formula, system, theory, remark, result
pristine (100) facet of MgO, "one impact of a neutral 25 eV Ar atom, incident along the normal, aimed at a point 0.1 Å from the highest Mg atom, on a line that passes 0.10 Å from Mg at the top and 0.09 Å from O 2.1 Å below the top, slab at 0 K, depths below the host's highest atom, negative above it", r2SCAN molecular dynamics, "one trajectory, not a mean", shortest projectile–atom distance in the 1.2 fs snapshot 4.06 Å; shortest projectile–atom distance in the 7.1 fs snapshot 3.41 Å; shortest projectile–atom distance in the 13 fs snapshot 2.76 Å; shortest projectile–atom distance in the 18.9 fs snapshot 2.11 Å; shortest projectile–atom distance in the 25.3 fs snapshot 1.56 Å; shortest projectile–atom distance in the 26.8 fs snapshot 1.51 Å
Cl:Si0.5Ge0.5(100)-2×1 with one terminal Cl on each of the two atoms of every dimer, "one impact of a neutral 50 eV Ar atom, incidence normal to the surface, impact site 0.1 Å from the uppermost Si atom, passing 0.64 Å from Cl sitting 1.9 Å above the top and 0.10 Å from Si sitting at the top, target at 0 K, depths relative to the host's topmost atom, positive down", r2SCAN molecular dynamics, "one trajectory, not a mean", shortest projectile–atom distance in the 34.1 fs snapshot 2.38 Å; shortest projectile–atom distance in the 58.4 fs snapshot 1.98 Å; shortest projectile–atom distance in the 92.4 fs snapshot 2.66 Å; shortest projectile–atom distance in the 174.7 fs snapshot 3.79 Å; shortest projectile–atom distance in the 221.2 fs snapshot 4.18 Å
clean Ru(0001), "one impact of a neutral 5 eV Cl atom, 0° off-normal, 0 K slab, initial line of flight 0.77 Å from Ru in the top layer and 1.30 Å from Ru at z = 2.0 Å, depth z positive into the slab from the outermost host atom", r2SCAN molecular dynamics, "one trajectory, not a mean", shortest projectile–atom distance in the 1.3 fs snapshot 3.41 Å; shortest projectile–atom distance in the 11.3 fs snapshot 2.79 Å; shortest projectile–atom distance in the 20.7 fs snapshot 2.18 Å; shortest projectile–atom distance in the 31.6 fs snapshot 1.70 Å; shortest projectile–atom distance in the 33.6 fs snapshot 1.72 Å; shortest projectile–atom distance in the 48.2 fs snapshot 2.20 Å
β-Si3N4(0001) with 6.0 NH2/nm² and 6.0 NH/nm² after substituting F for 4.0 NH2/nm², "one impact of a neutral 50 eV Ar atom, perpendicular impact on a slab at 0 K, lateral offsets of 1.43 Å from F lying 0.2 Å below the uppermost host atom and 1.64 Å from H lying 0.8 Å below it, depth negative above that atom", r2SCAN molecular dynamics, "one trajectory, not a mean", shortest projectile–atom distance in the 33.7 fs snapshot 2.01 Å; shortest projectile–atom distance in the 74.9 fs snapshot 2.24 Å; shortest projectile–atom distance in the 164.5 fs snapshot 2.55 Å; shortest projectile–atom distance in the 238.1 fs snapshot 2.56 Å; shortest projectile–atom distance in the 312.4 fs snapshot 2.28 Å
bare W(110), "one impact of a neutral 25 eV Xe atom, incident along the normal, on a line that passes 0.87 Å from W at the top and 0.84 Å from W 2.1 Å below the top, slab at 0 K, depths below the host's highest atom, negative above it", r2SCAN molecular dynamics, "one trajectory, not a mean", shortest projectile–atom distance in the 1.3 fs snapshot 4.65 Å; shortest projectile–atom distance in the 11.6 fs snapshot 4.04 Å; shortest projectile–atom distance in the 22.3 fs snapshot 3.41 Å; shortest projectile–atom distance in the 33 fs snapshot 2.79 Å; shortest projectile–atom distance in the 44.1 fs snapshot 2.19 Å; shortest projectile–atom distance in the 54.8 fs snapshot 1.88 Å
4H-SiC(0001) with each top-layer Si atom saturated by one H, "one impact of a neutral 25 eV Ar atom, incidence normal to the surface, impact site 0.1 Å from the uppermost Si atom, passing 0.10 Å from H sitting 1.5 Å above the top and 0.10 Å from Si sitting at the top, target at 0 K, depths relative to the host's topmost atom, positive down", r2SCAN molecular dynamics, "one trajectory, not a mean", shortest projectile–atom distance in the 35.6 fs snapshot 1.96 Å; shortest projectile–atom distance in the 49.9 fs snapshot 2.04 Å; shortest projectile–atom distance in the 103.9 fs snapshot 2.73 Å; shortest projectile–atom distance in the 133.9 fs snapshot 3.34 Å; shortest projectile–atom distance in the 148.4 fs snapshot 3.53 Å; shortest projectile–atom distance in the 177 fs snapshot 4.14 Å
freestanding monolayer h-BN, "one impact of a neutral 25 eV F atom, normal incidence on a 0 K slab, aimed 0.1 Å off the highest B, the path missing an B at the top by 0.10 Å and an N at the top by 1.38 Å, z measured downward from the host's highest atom, negative above it", r2SCAN molecular dynamics, "one trajectory, not a mean", shortest projectile–atom distance in the 49.4 fs snapshot 2.40 Å; shortest projectile–atom distance in the 73 fs snapshot 2.76 Å; shortest projectile–atom distance in the 96.9 fs snapshot 3.19 Å
SiO2(101) (α-cristobalite) with single silanols at 4.9 nm⁻², "one impact of a neutral 50 eV Ar atom, incident along the normal, aimed at a point 0.1 Å from the highest Si atom, on a line that passes 0.87 Å from O at the top and 1.68 Å from H 0.1 Å above the top, slab at 0 K, depths below the host's highest atom, negative above it", r2SCAN molecular dynamics, "one trajectory, not a mean", shortest projectile–atom distance in the 0.8 fs snapshot 3.31 Å; shortest projectile–atom distance in the 5 fs snapshot 2.69 Å; shortest projectile–atom distance in the 9.2 fs snapshot 2.10 Å; shortest projectile–atom distance in the 13.4 fs snapshot 1.64 Å; shortest projectile–atom distance in the 19 fs snapshot 1.65 Å; shortest projectile–atom distance in the 25.6 fs snapshot 1.62 Å
"Si(100)-(2×1), with one Cl on each dimer atom", "one impact of a neutral 25 eV Cl atom, incident along the normal, on a line that passes 1.91 Å from Si 1.2 Å below the top and 0.14 Å from Si 2.5 Å below the top, slab at 0 K, depths below the host's highest atom, negative above it", r2SCAN molecular dynamics, "one trajectory, not a mean", shortest projectile–atom distance in the 0.8 fs snapshot 3.68 Å; shortest projectile–atom distance in the 6.1 fs snapshot 3.26 Å; shortest projectile–atom distance in the 11.5 fs snapshot 2.92 Å; shortest projectile–atom distance in the 16.9 fs snapshot 2.69 Å; shortest projectile–atom distance in the 22.4 fs snapshot 2.60 Å; shortest projectile–atom distance in the 27.9 fs snapshot 2.67 Å
clean Mo(110), "one impact of a neutral 25 eV Ne atom, 0° off-normal, 0 K slab, initial line of flight 0.87 Å from Mo in the top layer and 0.84 Å from Mo at z = 2.1 Å, depth z positive into the slab from the outermost host atom", r2SCAN molecular dynamics, "one trajectory, not a mean", shortest projectile–atom distance in the 33.5 fs snapshot 1.75 Å; shortest projectile–atom distance in the 45.8 fs snapshot 2.48 Å; shortest projectile–atom distance in the 51.4 fs snapshot 2.94 Å; shortest projectile–atom distance in the 57 fs snapshot 3.20 Å; shortest projectile–atom distance in the 68.1 fs snapshot 3.99 Å
clean monoclinic HfO2(-111) surface, "one impact of a neutral 50 eV Ar atom, incidence at 30° to the normal, projectile path 1.97 Å from O 1.0 Å under the surface top and 0.48 Å from Hf 1.5 Å under the surface top, 0 K slab, depths from the highest atom of the host, negative above it", r2SCAN molecular dynamics, "one trajectory, not a mean", shortest projectile–atom distance in the 0.8 fs snapshot 3.67 Å; shortest projectile–atom distance in the 5 fs snapshot 3.31 Å; shortest projectile–atom distance in the 9.2 fs snapshot 3.05 Å; shortest projectile–atom distance in the 13.4 fs snapshot 2.67 Å; shortest projectile–atom distance in the 17.6 fs snapshot 2.30 Å; shortest projectile–atom distance in the 21.9 fs snapshot 1.95 Å